[DFT-r2SCAN] amorphous InGaZnO4 of low density (4.75 g/cm³), O atom (bonded to 2 In and 1 Ga; 3.32 Å from the defect) at an O vacancy holding one H (charge -1; as H on metal; the missing O was bonded to 3 In; nearest metals In at 2.0 Å, In at 2.2 Å, In at 2.3 Å, Ga at 3.2 Å and Zn at 3.6 Å) (remark: not checked against measurements; a learned potential made the glass; it may ionize in a larger cell; metals trap two of the electrons, and in HSE06 such forms are almost never as stable as charge +1; without the cell's charged background, about 0.2 eV higher per unit of positive charge; with the core hole its sign may differ): ΔEB(O 1s, initial state) with respect to the pristine-film O average = 0.09 eV, initial-state O 1s core-level shift (CLS) from the same atom's binding energy in the pristine structure = 0.01 eV